| Formula | Symmetry | System | Method | Remark | Result |
|---|---|---|---|---|---|
| C₁₆H₄Cl₄N₄ | P1̄ | - | r2SCAN+rVV10 | - | hole mass (harmonic mean over directions) 1.200 m_e |
| Hf2MgSi2 | Immm | - | PET-OMat-S (machine-learned potential) | without LO-TO splitting | top optical phonon 453 cm⁻¹ |
| Ga₄CO₄ | Cmc2₁ | on the lattice of Al4CO4 | PBEsol+D3(BJ) | - | calculated smallest direct gap 3.066 eV |
| TiClI₃ | P6₃mc | - | vdW-DF | - | volume 45.6 Å³ per atom |
| CdPb₄S₂Se₃ | R3̄m | on the lattice of Pb4MgS2Se3 | PET-OMat-S (machine-learned potential) | - | elastic constant C44 28.85 GPa; Poisson's ratio (Hill average) 0.332; longitudinal speed of sound in a polycrystal 3.308 km/s; transverse speed of sound in a polycrystal 1.659 km/s; elastic Debye temperature 184.7 K |
| Zr3VSb2As2 | P-6m2 | - | SevenNet-0 (machine-learned potential) | - | bulk modulus 91 GPa |
| TaAu6Ag | C2/m | - | SevenNet-l3i5 (machine-learned potential) | - | shear modulus (Hill average) 16.48 GPa; Young's modulus (Hill average) 47.72 GPa; Poisson's ratio (Hill average) 0.448; longitudinal speed of sound in a polycrystal 3.186 km/s; transverse speed of sound in a polycrystal 0.982 km/s; elastic Debye temperature 127.4 K |
| GaFe₄Sc | F4̄3m | spins parallel | r²SCAN | - | density of states within about 0.2 eV of the Fermi level 0.896 states/eV per atom; spin polarisation near the Fermi level -42.56 %; largest spin moment on one atom 2.538 μB |
| K3Li2Nb5O15 | P4/mbm | - | GGA-PBEsol | - | mean electron mass 0.49 electron masses |
| Cu₃AsSe₄ | P4̄3m | -1% uniaxial strain along [001] | HSE | - | density of states within about 0.2 eV of the Fermi level 0.164 states/eV per atom |
| AuNaTe₂ | C2/m | - | MACE-MPA-0 (machine-learned potential) | doubtful: it relaxed to a cell whose proportions differ from the given one's by over 8%; without LO-TO splitting | top optical phonon 160 cm⁻¹ |
| Au₂Li₂Mg₆Ba | Amm2 | - | r²SCAN | - | volume 23.4 Å³ per atom |